| Formula | Symmetry | System | Theory | Remark | Result |
|---|---|---|---|---|---|
| Ti4Ir2Co | R-3m | (0001)-oriented surface, film thickness 13.8 Å | BEEF-vdW | - | net magnetic moment 0.1 μB per atom |
| Ta2SnO6 | C2/m | (110) surface, 10.6 Å film | hybrid DFT (HSE06) | - | mean distance to the nearest neighbour 1.918 Å; distance between the film's outermost nuclei 10.62 Å; shortest distance between two atoms 1.730 Å |
| Cu2Te | C2/m | Va(Cu)^{0} (9-fold site), 24-site supercell, μ_Te at the Te-rich limit | PET-MAD-S 1.6 (machine-learned potential) | doubtful: it includes the strain energy of another functional's geometry | formation energy 0.1 eV |
| Sc4BBr3Cl2 | C2/m | (010)-oriented surface, film thickness 3.6 Å | r2SCAN+SOC | - | calculated band gap 0.4 eV |
| Zn3Cd5SeTe7 | Pmm2 | - | hybrid DFT (HSE06) | - | onset of strong absorption (10 per μm) 2.896 eV; reflectance at 589 nm 25.30 %; refractive index at 589 nm 3.014 |
| RhPt2Ni2Al5 | P4/mmm | (110)-oriented surface, film thickness 4.2 Å | PBEsol+DMFT | - | calculated band gap 0.0 eV |
| YPtSn | P31m | Ta(Y), on 1 of 9 sublattice sites | DFT (r2SCAN) | - | density of states within about 0.4 eV of the Fermi level 0.311 states/eV per atom |
| LiSb3O4Cl2 | Amm2 | (110) surface, 7.5 Å film | SevenNet-0 (machine-learned potential) | - | surface energy 0.2 J/m² |